Simulation summary

| Compound | Space group | System | lab value | Method | Remark | Result |
|---|---|---|---|---|---|---|
| (100) CsAuH3 surface | I4/mmm | 6.2 Å film | - | GGA-PBEsol | - | surface energy γ 0.15 J m⁻² |
| In7Al | Fm-3m | neutral indium vacancy (V_In) (next to 12 In), 32-atom cell, Al-rich | - | GGA-PBEsol | doubtful | E_f 0.09 eV |
| RhAl2 | Fm-3m | - | - | r2SCAN meta-GGA | - | density of states within about 0.4 eV of the Fermi energy 0.431 states/eV per atom |
| IrRhPd | P-3m1 | (10-11) surface, 9.2 Å film | - | TM | - | vacuum work function 5.18 eV |
| Au4In10Bi | P-1 | neutral gold vacancy (V_Au) (site 1 of 2), 30-atom cell, from the pure elements | - | DFT-LDA | doubtful: it includes the strain energy of another functional's geometry | E_f 1.21 eV |
| Au4Ag5In | - | (100) film, about 7 Å thick (on the ordered crystal's own axes), with Cu for the outermost Ag | - | DFT-LDA | doubtful | density of states within about 0.2 eV of the Fermi energy 0.303 states/eV per atom |
| iron tetrachloride | Cmmm | neutral iron interstitial (Fe_i), 30-atom cell, Cl-rich | - | optB88-vdW | doubtful: it includes the strain energy of another functional's geometry | E_f 0.77 eV |
| (110) Co4PtNi surface | Pmm2 | 4.1 Å film | - | GGA-PBEsol | - | surface energy γ 2.20 J m⁻² |
| La3MoO6 | R-3 | neutral Mo vacancy (site 1 of 2), 40-atom cell, from the pure elements | - | r2SCAN meta-GGA | not the ground state; doubtful: two programs disagree under PBEsol | E_f 0.37 eV |
| wurtzite cadmium oxide | - | - | CdO (Fm-3m): optical gap = 2.5 eV | HSE06 hybrid DFT | - | theoretical electronic band gap 1.10 eV |
| (11-20) RbK2Bi surface | P-6m2 | 15.4 Å film | - | r2SCAN+D4 | - | electron affinity (EA) 2.52 eV |
| InCuGa2O4 | P-1 | bromine substitutional on oxygen (Br_O) (site 2 of 4), 1 in 16 | - | MACE-MPA-0 (machine-learned potential) | - | substitution energy 2.07 eV |
| VAl4O7 | Cmcm | neutral aluminum vacancy (Vac_Al) (site 2 of 2), 48-atom cell | - | mTASK | - | M_tot per cell 9 μB; maximum spin magnetic moment on a single atom 2.817 μB |
| Ca2BiTaO6 | R-3 | tin substitutional on bismuth (Sn_Bi), 1 in 4 | - | MS-B86bl | doubtful | M_tot per cell 0.407 μB; maximum spin magnetic moment on a single atom 0.148 μB |
| HfZr2TiSe8 | P3m1 | - | - | rVV10 | - | density of states within about 0.4 eV of the Fermi energy 0.240 states/eV per atom |
| In5SnSbAs2Te | P1 | - | - | PBEsol+D3 | doubtful: it includes the strain energy of another functional's geometry | heat of formation -0.13 eV/atom |